With r2SCAN shifted to the HSE06 gap, we obtain for IrAuS₂ [R3̄m, No. 166] a long-wavelength index of refraction of 3.10, an electronic contribution to the dielectric constant of 9.64, a refractive index at a wavelength of 589 nm of 3.47, an optical birefringence (λ → ∞) of 0.126, a refractive-index anisotropy at 589 nm of 0.254 and an absorption threshold for vertical transitions at α = 1 μm⁻¹ of 2.51 eV.
With r²SCAN, we obtain for ScAl2F9 [P-3m1] an average Bader charge of Sc of 2.30 e, an average Bader charge of Al of 2.66 e and an average Bader charge of F of -0.85 e.
Calculations on Zr2Ti4Ga3N3 [C2/c] with r²SCAN yield a (ρλ)_max (worst transport axis) of 36.7 ×10⁻¹⁶ Ω m².
Calculations on Rb2NaNiF6 [I4/mmm] with GW (G0W0@r2SCAN) yield a calculated band-gap energy of 3.78 eV.
With r²SCAN, we obtain for AlY₇ [Fm3̄m, No. 225] a net magnetization of 0.00 Bohr magnetons per atom.
With r²SCAN, we obtain for In₂Nd₂BaO₇ [P4₂/mnm, No. 136] an E_f of -2.78 eV atom⁻¹.
With r²SCAN, we obtain for ZrAg2Zn [P4mm] an ωp of 4.69 eV, a vF,rms of 4.56 ×10⁵ m/s, a product of electrical resistivity ρ and carrier mean free path λ of 10.9 ×10⁻¹⁶ Ω m², an ωp,min of 3.75 eV, a highest plasma frequency ωp in any direction of 5.10 eV and a resistivity × MFP along the best axis of 9.11 ×10⁻¹⁶ Ω m².
Calculations on Bi₂InPd₃ [Cmcm, No. 63] with r²SCAN yield a zz component of the In electric-field-gradient tensor in its principal axis system of 5.10 ×10²¹ V/m², an indium electric field gradient (EFG) asymmetry parameter of 0.91, an unsigned quadrupole coupling constant (QCC) of In of 95.2 MHz, a highest zero-field quadrupole resonance frequency of the In nuclei of 14.8 MHz, a zz component of the Bi electric-field-gradient tensor in its principal axis system of 9.18 ×10²¹ V/m² and a bismuth electric field gradient (EFG) asymmetry parameter of 0.51.
Calculations on Ga₃Ni₁₃Ge₆ [P3₁21, No. 152] with r²SCAN yield an average Bader charge of Ni of -0.15 e, an average Bader charge of Ga of 0.39 e and an average Bader charge of Ge of 0.13 e.
With r²SCAN, we obtain for CrV₁₁B₈ [P2/m, No. 10] an E_f of -0.78 eV atom⁻¹.
Calculations on Y₃La [Cmcm, No. 63] with r²SCAN yield a first-neighbor distance r(Y–Y) of 3.62 Å and a first-neighbor distance r(La–La) of 3.65 Å.
With r2SCAN+rVV10, we obtain for HgRbCl₂F [P2₁/m, No. 11] a convex hull distance ΔE_hull of 15 meV/atom, a cohesive energy Ec of 2.73 eV atom⁻¹, a D_calc of 5.05 g cm⁻³ and a ΔHf (incl. SOC) of -1.710 eV atom⁻¹.
Calculations on AlPt₃O₈ [R3̄m, No. 166] with r2SCAN+rVV10 yield a L* value of 51, an a* of -2, a b* value of -8 and a CIELAB chroma of 8.
With r²SCAN, we obtain for Au₃Ra₄ [C2/m, No. 12] an ωp of 2.50 eV, a vF,rms of 4.40 ×10⁵ m/s, a product of electrical resistivity ρ and carrier mean free path λ of 36.0 ×10⁻¹⁶ Ω m², an ωp,min of 2.15 eV, a highest plasma frequency ωp in any direction of 2.75 eV and a resistivity × MFP along the best axis of 30.6 ×10⁻¹⁶ Ω m².
With r2SCAN shifted to the HSE06 gap, we obtain for TlN₂O₆ [P1, No. 1] a n (λ = 589 nm, E at 53° to c) of 1.73, a refractive index at 589 nm for light polarized at 14° to b of 1.78 and a n (λ = 589 nm, E at 40° to c) of 1.80.
With r²SCAN, we obtain for MoTaTi [Cmcm, No. 63] an average QTAIM atomic volume of Ti of 12.2 Å^3, an average QTAIM atomic volume of Ta of 18.0 Å^3 and an average QTAIM atomic volume of Mo of 20.0 Å^3.